First-principles data

[r²SCAN+rVV10] an O vacancy near the interface of monoclinic HfO2(001) on amorphous SiO2, 2.2 Å into the amorphous SiO2 from interface 1, total charge 0, reaction: among the atoms of Si-Si + a free H atom, a step that breaks Si-Si and Si-O and forms Si-H (remark: one path at one site in one model; the start is hardly a minimum; not checked against measurements): energy of the initial state relative to the neutral site alone and a free H atom = -0.13 eV
[DFT (r2SCAN)] V_O defect in the interface region of a-SiO2 on a-InGaZnO4, interface model 2, 5.4 Å into the amorphous SiO2 from interface 1, total charge 0, reaction: Si-Si + a free H atom → Si• + H-Si, or a bridge of H (remark: one path at one site in one model; the start was held apart, and is no minimum; not checked against measurements): energy of the initial state relative to the neutral site alone and a free H atom = 0.03 eV